First-principles data

r2SCAN predicts that slip by 1/2[1-10] on the (111) plane in cubic BAs in F-43m, No. 216 (on the shuffle plane, hole density n_h = 10×10²⁰ /cm³ (free carriers)) (remark: not checked against measurements) has a γ_us (normal relaxation only) of 3072 mJ/m², a u_max/u_slip on the γ-line, with relaxation only perpendicular to the slip plane of 0.5 and an ideal shear strength (atoms relaxed only normal to the slip plane) of 31.67 GPa. HSE06 on r2SCAN geometries predicts that slip by 1/2[1-10] on the (111) plane in cubic BN in F-43m, No. 216 (shuffle set, n = 2×10²⁰ cm⁻³) (remark: not checked against measurements) has an unstable stacking energy, atoms relaxed laterally as well as along the fault normal of 7139 mJ/m². PBEsol on r2SCAN geometries predicts that slip by 1/3[-12-10] on the (10-10) plane in hexagonal BeO in P63mc, No. 186 (cut at d = 1.55 Å, in-plane biaxial strain ε_∥ = −2% (tension positive)) (remark: not checked against measurements) has a γ_us (normal relaxation only) of 2460 mJ/m². r2SCAN predicts that slip by 1/2[110] on (001) in Si in Fd-3m (between atomic planes 1.36 Å apart) (remark: not checked against measurements) has a γ_us (normal relaxation only) of 3029 mJ/m², a u_max/u_slip on the γ-line, with relaxation only perpendicular to the slip plane of 0.5 and an ideal shear strength (atoms relaxed only normal to the slip plane) of 26.17 GPa. LDA on r2SCAN geometries predicts that slip by 1/3[2-1-10] on the (0001) plane in hexagonal SiC in P63mc, No. 186 (polytype 4H, slip on the shuffle plane, electron density n_e = 10×10²⁰ /cm³) (remark: not checked against measurements) has an unstable stacking energy, atoms relaxed laterally as well as along the fault normal of 3379 mJ/m². PBEsol on r2SCAN geometries gives slip along [100] on the (001) plane of orthorhombic HfSi2 in Cmcm, No. 63 (glide-plane interlayer distance 1.82 Å, c the shortest and b the longest cell axis) (remark: not checked against measurements) a γ_us (normal relaxation only) of 1946 mJ/m². PBEsol on r2SCAN geometries gives slip by 1/6[11-2] on (111) in C in Fd-3m (in the glide set, with 10×10²⁰ free holes per cm³) (remark: not checked against measurements) a γ_us (normal relaxation only) of 5084 mJ/m² and a generalized stacking fault energy (GSFE) at the end of the slip path, relaxed only normal to the fault plane of 242 mJ/m². HSE06 on r2SCAN geometries gives slip by 1/3[1-100] on the (0001) plane in hexagonal GaN in P63mc, No. 186 (glide set, 2% biaxial tensile strain in the slip plane) (remark: not checked against measurements) a γ_us (normal relaxation only) of 1735 mJ/m² and a generalized stacking fault energy (GSFE) at the end of the slip path, relaxed only normal to the fault plane of 84.8 mJ/m². LDA on r2SCAN geometries gives slip by 1/2[1-10] on the (111) plane in cubic NiSi2 in Fm-3m, No. 225 (glide-plane interlayer distance 1.56 Å, stretched 3% perpendicular to the slip plane, enthalpy at that constant normal stress) (remark: not checked against measurements; the true top may lie between two points) an unstable stacking energy, atoms relaxed laterally as well as along the fault normal of 527 mJ/m². PBEsol on r2SCAN geometries gives slip by 1/3[-12-10] on the (10-10) plane in hexagonal InN in P63mc, No. 186 (interplanar spacing 2.05 Å at the slip plane) (remark: not checked against measurements) a γ_us (normal relaxation only) of 1409 mJ/m². LDA on r2SCAN geometries gives slip by 1/2[1-10] on the (111) plane in cubic Ge in Fd-3m, No. 227 (on the shuffle plane, hole density n_h = 2×10²⁰ /cm³ (free carriers)) (remark: not checked against measurements) a γ_us (normal relaxation only) of 1249 mJ/m². r2SCAN predicts that slip by 1/6[11-2] on (111) in Cu3Au in Pm-3m (between atomic planes 2.16 Å apart) (remark: not checked against measurements) has a γ_us (normal relaxation only) of 197 mJ/m², a u_max/u_slip on the γ-line, with relaxation only perpendicular to the slip plane of 0.62, an ideal shear strength (atoms relaxed only normal to the slip plane) of 3.28 GPa and a generalized stacking fault energy (GSFE) at the end of the slip path, relaxed only normal to the fault plane of 174 mJ/m². RPBE on r2SCAN geometries predicts that slip by 1/3[-12-10] on the (10-11) plane in hexagonal Be in P63/mmc, No. 194 (remark: not checked against measurements) has a γ_us (normal relaxation only) of 1566 mJ/m². LDA on r2SCAN geometries predicts that slip by 1/2[1-10] on the (111) plane in cubic CdTe in F-43m, No. 216 (shuffle plane, 3% tension along the slip-plane normal, work done against that constant stress included) (remark: not checked against measurements) has a γ_us (normal relaxation only) of 513 mJ/m². PBEsol on r2SCAN geometries predicts that slip by 1/6[11-2] on the (111) plane in cubic AlSb in F-43m, No. 216 (glide-set plane, p-type with a carrier density of 2×10²⁰ cm^-3) (remark: not checked against measurements) has a γ_us (normal relaxation only) of 1018 mJ/m² and a generalized stacking fault energy (GSFE) at the end of the slip path, relaxed only normal to the fault plane of 19.7 mJ/m². PBEsol on r2SCAN geometries gives slip by 1/2[1-10] on the (111) plane in cubic GaP in F-43m, No. 216 (on the shuffle plane, hole density n_h = 10×10²⁰ /cm³ (free carriers)) (remark: not checked against measurements) an unstable stacking energy, atoms relaxed laterally as well as along the fault normal of 1229 mJ/m².